r2SCAN+rVV10 gives the band of the bend of CH bonded to two C and Ru (mixed with the C-C stretch of CH bonded to two C and Ru; the 2nd highest in wavenumber of 3 such; 3 modes per cell) at the reacting site before the step O-H* + O-Ru(EtCp)* → (O)2Ru* + EtCpH (earlier: Ru(EtCp)(dmpd) binds at O-H and loses dmpd as Hdmpd; dmpd = 2,4-dimethylpentadienyl) on amorphous SiO2 surface carrying 4.1 × 10¹⁴ OH/cm² (1.5 nm² cell) (remark: not checked against measurements; one small patch, and a learned potential made the glass) an out-of-plane IR intensity per cell of 29 km/mol.